First-principles data

According to PBEsol, cubic Zr2Mn6B (space group Fm-3m) (spins up-up-down) has a maximum local spin moment of 1.676 Bohr magnetons, an E − E(FM start) of 62.55 meV per Mn atom, an average DOS within approximately ±0.2 eV of the Fermi level of 1.393 states/eV per atom and a DOS spin polarization near E_F of -15.70 %.
At the HSE06 level, LaRhAl4Si2 (space group P4/mmm) shows a compression modulus of 108 GPa.
At the LDA level, a sheet of Hf4ZrSe10 (+3% biaxial strain in its plane) shows an electron affinity of 5.20 eV.
According to r2SCAN, Zn3CdGa2N2O4 (space group P1) (+0.75% uniaxial strain along [100]) has a calculated bandgap of 1.16 eV.
At the PBEsol level, monoclinic WAsS5 (space group C2/c) (remark: without LO-TO splitting) shows a maximum zone-center phonon frequency (no LO-TO splitting) of 451 cm-1.
At the PET-OMAD-S (machine-learned potential) level, monoclinic Zr3PdSi3 (space group C2/m) (+1.5% biaxial strain in the (001) plane) shows a strain-induced change in total energy of 5.902 meV atom⁻¹ and a half-trace of the in-plane stress tensor (compression negative) of 3.650 GPa.
At the MACE-MPA-0 (machine-learned potential) level, hexagonal BaCaAsH (space group P63mc) (on the lattice of BaCaPH) shows a compression modulus of 43 GPa.
At the WC level, B2 cadmium oxide shows an average DOS within approximately ±0.2 eV of the Fermi level of 0.286 states/eV per atom and a ⟨v_F⟩ of 1.595 10⁵ m/s.